First-principles data

According to r2SCAN+rVV10, monoclinic HfZrO$_2$S$_2$ [P2$_1$] has a formation energy of -2.85 eV/atom.

At the PBE level, hexagonal TmMgZn [P$\bar{6}$2m] shows a volume of 22.1 Å³/atom.

According to r2SCAN, rhombohedral La$_2$Cu$_6$Zn$_{11}$ [R$\bar{3}$m] has a density of 7.81 g/cm³, a cohesive energy of 2.72 eV/atom and a states at Fermi level of 0.36 per eV per atom.

At the r2SCAN+U level, monoclinic dichromium pentoxide [C2/c] shows a net magnetic moment of 0.00 μB/atom.

According to r2SCAN, rhombohedral Sr$_4$N$_2$BrF [R$\bar{3}$m] has a volume of 21.6 Å³/atom.

At the r2SCAN+rVV10 level, trigonal BaMn$_2$N$_2$ [P$\bar{3}$m1] shows a net magnetic moment of 0.00 μB/atom.

According to r2SCAN+rVV10 fit to orders, mean field, LiFeScS3 [P6322] (transition: Néel) has a mean-field Néel temperature by the fit to orders of 356 K.

According to r2SCAN+rVV10, triclinic CuBP$_2$Se$_6$ [P1] has a volume of 22.6 Å³/atom.

According to r2SCAN, cubic Fe$_5$Co$_8$Ge$_3$ [Pm$\bar{3}$m] has a volume of 11.6 Å³/atom.

According to r2SCAN, monoclinic YHf$_4$TaGa$_4$ [Pm] has a shear modulus of 71 GPa and a Young's modulus of 178 GPa.

At the PBE level, TbCo4B4 [P42/nmc] shows a bulk modulus of 232 GPa.

At the r2SCAN level, Rb [Fm-3m] shows a density of 1.49 g/cm³, an energy above competing phases of 2 meV/atom, a cohesive energy of 0.75 eV/atom and a states at Fermi level of 0.84 per eV per atom. Experimentally, Rb (bc cubic, Im-3m) has a density of 1.53 g/cm³ (293 K). Experimentally, Rb (bcc, Im-3m) has a cohesive energy of 19.5 kcal/mol (heat of sublimation).

According to r2SCAN, tetragonal Ti$_5$Be$_4$Zn [P4/mmm] has a density of 4.32 g/cm³, an energy above competing phases of 39 meV/atom, a cohesive energy of 4.17 eV/atom and a states at Fermi level of 0.30 per eV per atom.

At the r2SCAN level, TiNiGe [P63mc] (no spin) shows a shear modulus of 90 GPa and a Young's modulus of 227 GPa.

According to r2SCAN+U, tetragonal MnVO$_4$ [I4$_1$md] has an energy above competing phases of 33 meV/atom.

According to r2SCAN, tetragonal ThScAl [I4/mmm] has a shear modulus of 22 GPa and a Young's modulus of 59 GPa.

At the PBE level, monoclinic NpOsPt [Cm] shows a formation energy of -0.28 eV/atom.

At the r2SCAN+U level, tetragonal GeVO$_4$ [I4$_1$md] shows a net magnetic moment of 0.00 μB/atom.

At the r2SCAN+rVV10 level, Hg3SbF6 [P-31m] shows a volume of 16.4 Å³/atom.

According to r2SCAN, tetragonal CrMnPt$_2$ [P4/mmm] has a net magnetic moment of 0.18 μB/atom.

At the r2SCAN+rVV10 level, BiAl2SbO6 [Pcc2] shows a formation energy of -2.33 eV/atom.

According to r2SCAN, orthorhombic K$_4$LaPtSi$_3$ [Pmmn] has a density of 2.71 g/cm³, an energy above competing phases of 71 meV/atom, a cohesive energy of 3.45 eV/atom and a states at Fermi level of 0.46 per eV per atom.

According to HSE06, tetragonal KCrTe [P4/nmm] has a calculated least direct gap of 1.03 eV.

According to r2SCAN, monoclinic V$_2$FePt$_3$ [C2/m] has a density of 14.47 g/cm³, an energy above competing phases of 29 meV/atom, a cohesive energy of 5.74 eV/atom and a states at Fermi level of 0.68 per eV per atom.

At the PBE level, orthorhombic MnNiAs [Pnma] shows a largest atomic moment of 3.20 μB, a magnetisation of 0.00 T, a size of the spin polarisation at Fermi level of 0.0 % and a lead of parallel spins over the best other order of -44 meV per magnetic atom.

At the r2SCAN level, trigonal Cu$_3$ScS$_3$ [P$\bar{3}$1c] shows a net magnetic moment of 0.00 μB/atom.

According to r2SCAN, orthorhombic VMoB$_2$ [Amm2] has a density of 7.25 g/cm³, an energy above competing phases of -16 meV/atom, a cohesive energy of 6.41 eV/atom and a states at Fermi level of 0.44 per eV per atom.

At the r2SCAN level, tetragonal SrMnRuGe$_2$ [P4/nmm] shows a largest atomic moment of 3.81 μB, a magnetisation of 0.00 T, a size of the spin polarisation at Fermi level of 0.0 % and a lead of parallel spins over the best other order of -140 meV per magnetic atom.

According to PBEsol, orthorhombic MnSnAs$_2$ [Pna2$_1$] has a largest atomic moment of 3.56 μB, a magnetisation of 0.00 T and a lead of parallel spins over the best other order of -151 meV per magnetic atom.

At the r2SCAN level, tetragonal Ba$_2$ZrTiN$_4$ [P4/nmm] shows a formation energy of -1.52 eV/atom.

According to r2SCAN, cubic Rh$_3$Sn$_2$Ge$_2$ [I2$_1$3] has a density of 9.42 g/cm³, a cohesive energy of 4.49 eV/atom and a states at Fermi level of 0.471 per eV per atom.

According to PBE, ZnTe [P-1] has a calculated band gap of 0.63 eV. In the lab, ZnTe (F-43m) shows a band gap of 2.26 eV (bulk).